Computed values

vacancy on the Si sublattice near the nitrided SiO2/4H-SiC interface on the polar faces, 1.3 Å into the 4H-SiC from interface 2, the C face, (000-1), of 4H-SiC against nitrided SiO2, at a site bonded to 2 C + 2 N by HSE (remark: one site in one model; a metastable level; the defect moves or rebonds away from this site; includes a wider rearrangement of the stack; not converged with the cell's size; this method missed its lab check) -> fixed-geometry +2 → +1 level above the valence-band edge of 4H-SiC 2.20 eV, ionic relaxation energy in charge state +1 after a vertical transition from charge state +2 0.55 eV, fixed-geometry +1 → +2 level above the valence-band edge of 4H-SiC 1.04 eV, ionic relaxation energy in charge state +2 after a vertical transition from charge state +1 0.61 eV, mass-weighted distortion ΔQ (+2/+1) 1.0 amu^½ Å